[HSE06 on r2SCAN geometries] amorphous multicomponent oxide with In, Ga and Zn cations in a mole ratio of 2:3:1, Ga atom (neighbours O at 1.85, 1.86, 1.89 and 2.07 Å; H at 1.84 Å; nearest metal Zn at 2.94 Å; 1.84 Å from the defect) at an O vacancy holding one H (charge 0; as H on metal; the missing O was bonded to 1 In and 2 Ga; nearest metals In at 1.8 Å, Ga at 1.9 Å, Ga at 2.4 Å, Zn at 2.8 Å and In at 3.0 Å) (remark: not checked against measurements; a learned potential made the glass; this method's Ga and In couplings were 30 to 70% too small in two measured radicals; the isotropic part lacks core polarization; this form is never the stable one in HSE06): a_iso for ⁶⁹Ga = 181 MHz, principal hyperfine parameter Aii(⁶⁹Ga), smallest by absolute value = 161 MHz, gallium-69 principal hyperfine parameter A of intermediate magnitude = 165 MHz, principal ⁶⁹Ga HFCC (largest in magnitude) = 215 MHz
[PBEsol on HSE06 geometries] diamond cubic silicon, defect pair of C at an interstitial site and a substitutional Zn atom, charge -1, spin 1/2, about C2v symmetry, nucleus: Si with 4 Si at 2.34 to 2.36 Å, 5.2 Å from the atom with the most spin, mean of 4 alike (remark: a lower, rearranged state exists): spin density integrated over the atom's Voronoi cell = 0.013 electrons
[r2SCAN+rVV10] initially clean monoclinic HfO2(-111) with 5.3 O per nm² each replaced by 2 Cl, 1.31 nm^2 surface supercell (remark: a rebuilt layer, which a real surface needn't reach): change in the vacuum level from the unmodified surface, with potentials aligned deep in the slab = 2.25 eV
[RPBE//rev-vdW-DF2] the reaction Rh(acac)2* + O* → Rh(CH3C(O)CHC(CH2)O)(acac)* + OH* on Rh(111), acac: acetylacetonate (remark: this method puts whole depositions too far uphill): reaction energy for separately adsorbed reactants and products = 0.01 eV